r2SCAN predicts that Zr2Rh2Au in P4/mbm has a Zr 4d electron count per atom (filled states) of 2.9, a centre of gravity of the occupied Zr 4d states with respect to the Fermi energy of -2.75 eV, a Rh 4d electron count per atom (filled states) of 8.3, a centre of gravity of the occupied Rh 4d states with respect to the Fermi energy of -2.91 eV, an Au 5d electron count per atom (filled states) of 9.6 and a centre of gravity of the occupied Au 5d states with respect to the Fermi energy of -4.75 eV.
r2SCAN gives Ag4SF4 in C2/m an Ag 4d electron count per atom (filled states) of 9.7, a centre of gravity of the occupied Ag 4d states with respect to the Fermi energy of -2.85 eV, a S 3p electron count per atom (filled states) of 4.6, a centre of gravity of the occupied S 3p states with respect to the Fermi energy of -4.15 eV, a F 2p electron count per atom (filled states) of 5.7 and a centre of gravity of the occupied F 2p states with respect to the Fermi energy of -3.99 eV.
r2SCAN gives CuFeHfSc in P4mm a Cu 3d electron count per atom (filled states) of 9.7 and a centre of gravity of the occupied Cu 3d states with respect to the Fermi energy of -3.46 eV.
r2SCAN gives As₃NiRh₄Sr₂ in P4̄m2 an As 4p electron count per atom (filled states) of 3.7 and a centre of gravity of the occupied As 4p states with respect to the Fermi energy of -4.23 eV.
r2SCAN+rVV10 predicts that C₁₄H₁₄N₄O₆ in P1̄ has a C 2p electron count per atom (filled states) of 2.7, a DOS-weighted average of E − E_VBM over occupied C 2p states of -5.36 eV, a H 1s electron count per atom (filled states) of 0.7, a DOS-weighted average of E − E_VBM over occupied H 1s states of -5.59 eV, an O 2p electron count per atom (filled states) of 4.4 and a DOS-weighted average of E − E_VBM over occupied O 2p states of -3.83 eV.
r2SCAN+U gives GeNi₂O₆Sc in P1 a Ge 4p electron count per atom (filled states) of 0.9, a DOS-weighted average of E − E_VBM over occupied Ge 4p states of -5.07 eV, an O 2p electron count per atom (filled states) of 5.0 and a DOS-weighted average of E − E_VBM over occupied O 2p states of -3.16 eV.
r2SCAN+rVV10 predicts that Hg₂I₂Sn in Cmmm has a Hg 5d electron count per atom (filled states) of 10, a centre of gravity of the occupied Hg 5d states with respect to the Fermi energy of -6.62 eV, a Sn 5s electron count per atom (filled states) of 1.9, a centre of gravity of the occupied Sn 5s states with respect to the Fermi energy of -6.49 eV, a Sn 5p electron count per atom (filled states) of 2.1 and an I 5p electron count per atom (filled states) of 5.4.
r2SCAN+U predicts that WSb3(PO4)6 in R3 has a P 3p electron count per atom (filled states) of 1.0, a DOS-weighted average of E − E_VBM over occupied P 3p states of -7.13 eV, an O 2p electron count per atom (filled states) of 4.9 and a DOS-weighted average of E − E_VBM over occupied O 2p states of -4.96 eV.
r2SCAN gives NSbSc₂ in P4/nmm a Sc 3d electron count per atom (filled states) of 1.6, a centre of gravity of the occupied Sc 3d states with respect to the Fermi energy of -3.11 eV, a Sb 5s electron count per atom (filled states) of 1.6, a centre of gravity of the occupied Sb 5s states with respect to the Fermi energy of -9.49 eV, a Sb 5p electron count per atom (filled states) of 4.0 and a centre of gravity of the occupied Sb 5p states with respect to the Fermi energy of -2.57 eV.
r2SCAN predicts that As₂BaPd₆ in P4/mmm has an As 4p electron count per atom (filled states) of 3.8 and a centre of gravity of the occupied As 4p states with respect to the Fermi energy of -3.76 eV.
r2SCAN+rVV10 predicts that Ba₂IrNi₂ in R3̄m has a Ba 5p electron count per atom (filled states) of 6.0, a centre of gravity of the occupied Ba 5p states with respect to the Fermi energy of -14.10 eV, a Ni 3d electron count per atom (filled states) of 8.9, a centre of gravity of the occupied Ni 3d states with respect to the Fermi energy of -1.86 eV, an Ir 5d electron count per atom (filled states) of 8.3 and a centre of gravity of the occupied Ir 5d states with respect to the Fermi energy of -2.73 eV.
r2SCAN gives AgHoSn in P6₃mc a Ho 5d electron count per atom (filled states) of 2.2, a centre of gravity of the occupied Ho 5d states with respect to the Fermi energy of -2.63 eV, an Ag 4d electron count per atom (filled states) of 9.7, a centre of gravity of the occupied Ag 4d states with respect to the Fermi energy of -5.65 eV, a Sn 5s electron count per atom (filled states) of 1.4 and a centre of gravity of the occupied Sn 5s states with respect to the Fermi energy of -8.05 eV.